amorphous gallium-zinc oxide (1:1 Ga:Zn), Zn atom (neighbours O at 1.91, 1.92, 1.99 and 2.13 Å; nearest metal Zn at 2.77 Å; 3.87 Å from the defect) at an O vacancy (charge +2; the missing O was bonded to 3 Ga; nearest metals Ga at 1.8 Å, Ga at 2.2 Å, Ga at 2.5 Å, Zn at 2.9 Å and Zn at 3.8 Å) by HSE06 ΔSCF on r²SCAN geometries (remark: not checked against measurements; a learned potential made the glass; includes a lasting rearrangement of the glass; without the cell's charged background, about 0.2 eV higher per unit of positive charge) → Zn 2p core-level binding energy shift relative to the Zn average in the defect-free film 0.30 eV
amorphous indium-zinc oxide (1:2 In:Zn), Zn atom (with a share of the trapped electrons; neighbours O at 2.03, 2.09 and 2.11 Å; nearest metal Zn at 2.42 Å; 4.84 Å from the defect) at an O vacancy holding one H (charge -1; as H on metal; the missing O was bonded to 3 In and 2 Zn; nearest metals In at 1.8 Å, Zn at 2.1 Å, In at 2.3 Å, In at 2.8 Å and Zn at 2.9 Å) by LAK ΔSCF on r²SCAN geometries (remark: not checked against measurements; a learned potential made the glass; it may ionize in a larger cell; metals trap two of the electrons, and in HSE06 such forms are almost never as stable as charge +1; without the cell's charged background, about 0.2 eV higher per unit of positive charge) → Zn 2p core-level binding energy shift relative to the Zn average in the defect-free film 0.05 eV
amorphous In-Ga-Zn oxide (In:Ga:Zn = 1:1:2), metal atom (of those within 4 Å) whose 1s level changes most at an O vacancy (charge +2) by HSE06 ΔSCF on r²SCAN geometries (remark: not checked against measurements; a learned potential made the glass; without the cell's charged background, about 0.2 eV higher per unit of positive charge; some sites include a lasting rearrangement of the glass) → Zn 2p core-level shift (CLS) averaged over 22 Zn sites and referenced to the mean Zn binding energy in the defect-free film 0.77 eV, Zn 2p BE shift vs. the defect-free film's Zn mean (lowest of 22 Zn sites) -0.13 eV, Zn 2p chemical shift with respect to the average Zn 2p binding energy in the defect-free film, highest of 22 sites where that atom is zinc 1.08 eV, mean Zn 2p core-level binding-energy shift over the 18 sites bonded to 3 O (relative to the Zn mean in the defect-free film) 0.84 eV, mean Zn 2p core-level binding-energy shift over the 3 sites bonded to 4 O (relative to the Zn mean in the defect-free film) 0.49 eV
InGaZnO$_4$ (amorphous, quench rate = 270 K/ps), Zn atom (with a share of the trapped electrons; neighbours O at 2.01, 2.02 and 2.26 Å; nearest metal Zn at 2.84 Å; 1.58 Å from the defect) at an O vacancy with one H 2.3 Å away (charge -1; as H on metal; the missing O was bonded to 2 In and 2 Zn; the metals nearest to the vacant site are Zn at 1.6 Å, In at 1.8 Å, Zn at 1.9 Å, In at 2.3 Å and Ga at 3.4 Å) by r²SCAN ΔSCF (remark: not checked against measurements; a learned potential made the glass; it may ionize in a larger cell; metals trap two of the electrons, and in HSE06 such forms are almost never as stable as charge +1; without the cell's charged background, about 0.2 eV higher per unit of positive charge) → Zn 2p core-level binding energy shift relative to the Zn average in the defect-free film 0.03 eV
In-Ga-Zn oxide (amorphous, 4:1:1 metal atomic ratio), metal atom (of those within 4 Å) whose 1s level changes most at an O vacancy (charge +2) by LAK ΔSCF on r²SCAN geometries (remark: not checked against measurements; a learned potential made the glass; without the cell's charged background, about 0.2 eV higher per unit of positive charge; some sites include a lasting rearrangement of the glass) → Zn 2p core-level shift (CLS) averaged over 7 Zn sites and referenced to the mean Zn binding energy in the defect-free film 0.24 eV, Zn 2p BE shift vs. the defect-free film's Zn mean (lowest of 7 Zn sites) -0.09 eV, Zn 2p chemical shift with respect to the average Zn 2p binding energy in the defect-free film, highest of 7 sites where that atom is zinc 0.56 eV
In-Ga-Zn oxide (amorphous, 3:2:1 metal atomic ratio), Zn atom (neighbours O at 1.97, 2.01, 2.06, 2.10 and 2.16 Å; nearest metal Ga at 3.01 Å), non-defective cell, melt-quench realization 6 by HSE06 ΔSCF on r²SCAN geometries (remark: not checked against measurements; a learned potential made the glass) → Zn 2p core-level binding energy shift relative to the Zn average in the defect-free film -0.11 eV
amorphous gallium-zinc oxide (1:2 Ga:Zn), Zn atom (neighbours O at 1.96, 2.03, 2.09, 2.19 and 2.42 Å; nearest metal Zn at 2.79 Å), non-defective cell, melt-quench realization 7 by HSE06 ΔSCF on r²SCAN geometries (remark: not checked against measurements; a learned potential made the glass) → Zn 2p core-level binding energy shift relative to the Zn average in the defect-free film 0.29 eV
amorphous In-Ga-Zn oxide (In:Ga:Zn = 1:3:6), Zn atom (with a share of the trapped electrons; neighbours O at 2.00, 2.04 and 2.09 Å; nearest metal Ga at 2.37 Å; 5.36 Å from the defect) at an O vacancy holding one H (charge -1; as H on metal; the missing O was bonded to 2 Ga and 2 Zn; nearest metals Zn at 1.8 Å, Zn at 2.2 Å, Ga at 2.7 Å, Ga at 3.1 Å and Ga at 3.4 Å) by HSE06 ΔSCF on r²SCAN geometries (remark: not checked against measurements; a learned potential made the glass; it may ionize in a larger cell; metals trap two of the electrons, and in HSE06 such forms are almost never as stable as charge +1; without the cell's charged background, about 0.2 eV higher per unit of positive charge) → Zn 2p core-level binding energy shift relative to the Zn average in the defect-free film -0.18 eV
SiO$_2$ on InGaZnO$_4$ (both amorphous, model 2), Zn atom (bonded to 4 O at 1.95 to 2.17 Å; 4.5 Å from the defect's centre; 0.9 Å into the amorphous InGaZnO4 from the interface) at an O vacancy with 2 N in place of 2 O beside it (charge +5; spin moment 1 μB; 4.0 Å into the amorphous InGaZnO4 from the interface) in a stack by HSE06 ΔSCF (remark: atoms' shifts narrowly missed their lab check; one small model of the interface; the mean of any spin-split line; includes a wider rearrangement of the stack; an unsure alignment; atoms move off their sites; the defect has rebonded away from its first site) → Zn 2p core-level shift relative to the same atom in the defect-free structure 1.39 eV
In-Ga-Zn oxide (amorphous, 3:1:1 metal atomic ratio), Zn atom (neighbours O at 1.96, 1.99, 2.04 and 2.43 Å; H at 1.60 Å; nearest metal Ga at 2.91 Å; 1.6 Å from the defect) at an O vacancy holding one H (charge -1; as H on metal; the missing O was bonded to 2 In and 2 Zn; nearest metals Zn at 1.7 Å, Zn at 1.9 Å, In at 2.4 Å, Zn at 2.5 Å and Ga at 3.2 Å) by LAK ΔSCF on r²SCAN geometries (remark: not checked against measurements; a learned potential made the glass; it may ionize in a larger cell; metals trap two of the electrons, and in HSE06 such forms are almost never as stable as charge +1; includes a lasting rearrangement of the glass; without the cell's charged background, about 0.2 eV higher per unit of positive charge) → Zn 2p core-level binding energy shift relative to the Zn average in the defect-free film -0.04 eV
amorphous indium-zinc oxide (1:5 In:Zn), Zn atom (neighbours O at 1.95, 1.97 and 1.98 Å; H at 1.66 Å; nearest metal Zn at 2.92 Å; 1.66 Å from the defect) at an O vacancy with one H 2.6 Å away (charge +1; as H on metal; the missing O was bonded to 1 In and 3 Zn; the metals nearest to the vacant site are Zn at 2.4 Å, Zn at 2.6 Å, Zn at 2.7 Å, In at 2.9 Å and Zn at 3.1 Å) by HSE06 ΔSCF on r²SCAN geometries (remark: not checked against measurements; a learned potential made the glass; includes a lasting rearrangement of the glass; without the cell's charged background, about 0.2 eV higher per unit of positive charge) → Zn 2p core-level binding energy shift relative to the Zn average in the defect-free film 0.47 eV
amorphous indium-zinc oxide (5:1 In:Zn), Zn atom (neighbours O at 1.90, 1.97, 2.10 and 2.16 Å; nearest metal Zn at 2.74 Å; 2.33 Å from the defect) at an O vacancy (charge +2; the missing O was bonded to 2 In and 1 Zn; nearest metals Zn at 2.3 Å, In at 2.5 Å, In at 2.9 Å, Zn at 3.2 Å and In at 3.2 Å) by HSE06 ΔSCF on r²SCAN geometries (remark: not checked against measurements; a learned potential made the glass; without the cell's charged background, about 0.2 eV higher per unit of positive charge) → Zn 2p core-level binding energy shift relative to the Zn average in the defect-free film 0.93 eV
In-Ga-Zn oxide (amorphous, 1:4:1 metal atomic ratio), Zn atom (neighbours O at 1.92, 1.94 and 1.98 Å; H at 1.79 Å; nearest metal Ga at 2.89 Å; 1.79 Å from the defect) at an O vacancy holding one H (charge -1; as H on metal; the missing O was bonded to 1 In, 1 Ga and 1 Zn; nearest metals Ga at 1.5 Å, In at 1.8 Å, Zn at 2.3 Å, In at 3.4 Å and Ga at 3.6 Å) by r²SCAN ΔSCF (remark: not checked against measurements; a learned potential made the glass; metals trap two of the electrons, and in HSE06 such forms are almost never as stable as charge +1; without the cell's charged background, about 0.2 eV higher per unit of positive charge) → Zn 2p core-level binding energy shift relative to the Zn average in the defect-free film -0.18 eV
In-Ga-Zn oxide (amorphous, 5:1:3 metal atomic ratio), Zn atom (neighbours O at 1.99, 2.03, 2.04 and 2.21 Å; H at 1.66 Å; nearest metal In at 2.99 Å; 1.66 Å from the defect) at an O vacancy holding one H (charge -1; as H on metal; the missing O was bonded to 3 In and 1 Zn; nearest metals In at 1.6 Å, In at 2.0 Å, Zn at 2.1 Å, In at 2.7 Å and In at 3.4 Å) by HSE06 ΔSCF on r²SCAN geometries (remark: not checked against measurements; a learned potential made the glass; it may ionize in a larger cell; metals trap two of the electrons, and in HSE06 such forms are almost never as stable as charge +1; without the cell's charged background, about 0.2 eV higher per unit of positive charge) → Zn 2p core-level binding energy shift relative to the Zn average in the defect-free film -0.31 eV
amorphous gallium-zinc oxide (1:5 Ga:Zn), Zn atom (with a share of the trapped electrons; neighbours O at 1.89 and 1.93 Å; nearest metal Ga at 2.45 Å; 1.57 Å from the defect) at an O vacancy (charge 0; the missing O was bonded to 1 Ga and 2 Zn; nearest metals Zn at 1.6 Å, Zn at 1.6 Å, Ga at 1.6 Å, Zn at 3.2 Å and Zn at 3.4 Å) by LAK ΔSCF on r²SCAN geometries (remark: not checked against measurements; a learned potential made the glass) → Zn 2p core-level binding energy shift relative to the Zn average in the defect-free film 0.33 eV